DFT results

Crystal; Case; Functional; d_min(Ag-Ag) in the cluster [Å]; d_min(Al_surf) [Å]; Bader charge transfer from the cluster to the support (positive when the cluster loses electrons) [e]; sum of the Hirshfeld spin moments of the cluster atoms [μ_B]; Adhesion energy of the cluster to the support, without cluster relaxation energy (positive = attractive) [eV]
Ag3 cluster adsorbed on clean RuAl(110); minimum-energy surface-parallel geometry; DFT-PBEsol; 2.84; 2.59; -0.55; 0.0; 6.10